Simulation summary

| compound | symmetry | theory | volume [Å³/atom] |
|---|---|---|---|
| MoTiGaC | P-3m1 | r2SCAN+rVV10 | 13.3 |